{"compound": "Si6C6H7", "space_group": "Cm", "system": "neutral vacancy on the Si sublattice (VSi)", "method": "r2SCAN", "total magnetic moment difference (cell with one vacancy minus perfect cell) [Bohr magnetons]": 0.00}
{"compound": "CsGe4Nb16Te16", "space_group": "P4/m", "method": "PBEsol", "K_0 [GPa]": 23}
{"compound": "TaSrO3", "space_group": "Pnma", "method": "r2SCAN", "K_0 [GPa]": 182}
{"compound": "SrCa8N6", "space_group": "C2/m", "method": "r2SCAN", "ρ [g/cm³]": 3.11, "cohesive energy of the solid [eV per atom]": 4.04}
{"compound": "Mg2ZnTe3", "space_group": "Pnnm", "system": "Li on Mg's site", "method": "r2SCAN+rVV10, against HSE06's band edges", "E_A − E_V [eV]": 0.56, "distance of the deepest charge transition level from the closer band edge [eV]": 0.56}
{"compound": "Zn3BeCa2P4", "space_group": "P-3m1", "system": "(0001) face, sites: 1", "method": "the study of adsorption in the RPA (on RPBE's orbitals and r2SCAN's structures)", "CO adsorption energy E_ads calculated within the random-phase approximation (RPA) [eV]": -0.35}
{"compound": "CdAc3NaO6", "space_group": "R3m", "method": "r2SCAN", "E_form [eV per atom]": -2.80}
{"compound": "ZnCdP4", "space_group": "C2221", "system": "(001) face", "method": "r2SCAN+rVV10", "ionization potential (semilocal DFT) [eV]": 4.64, "electron affinity (semilocal DFT) [eV]": 3.25}
{"compound": "Zr3TiC4", "space_group": "R-3m", "system": "(01-18) surface, slab: large", "method": "r2SCAN", "E_ads(H) from r2SCAN [eV]": -0.76, "E_ads(N) from r2SCAN [eV]": -0.67, "r2SCAN adsorption energy of H relative to that of N [eV]": -0.09}
{"compound": "GaIr2O6", "space_group": "Cmmm", "method": "r2SCAN", "net magnetic moment μ [μB per atom]": 0.00}
{"compound": "colquiriite-type AlSrLiF6", "method": "r2SCAN", "K_0 [GPa]": 66}
{"compound": "GaPd2KSe4", "space_group": "P4/nmm", "method": "HSE06", "E_form [eV per atom]": -0.70}
{"compound": "ZnLiN", "space_group": "F-43m", "method": "r2SCAN", "K_0 [GPa]": 129}
{"compound": "Dy2Ru2Sn", "space_group": "C2/c", "system": "(11-1) surface", "method": "r2SCAN", "remark": "on (11−1), with the saddle 0.71 eV below the gas", "dissociative adsorption barrier of gas-phase N2 (r2SCAN) [eV]": 0.00}
{"compound": "Cu19O10", "space_group": "P2/m", "method": "r2SCAN+U+rVV10", "energy gain of the FM state over the most stable alternative spin configuration [meV per magnetic atom]": -7}
{"compound": "BiNdO3", "space_group": "P4/nmm", "method": "r2SCAN+U", "mean atomic volume [Å3/atom]": 17.0}